1. h-BN [P63/mmc, No. 194], (V_N–Si_B) defect complex, at the measured lattice, charge -1, spin 1/2, about C2 symmetry: HSE06 combined contribution of all boron atoms to the net spin magnetisation 0.45 electrons, combined contribution of all nitrogen atoms to the net spin magnetisation 0.18 electrons, combined contribution of all silicon atoms to the net spin magnetisation 0.38 electrons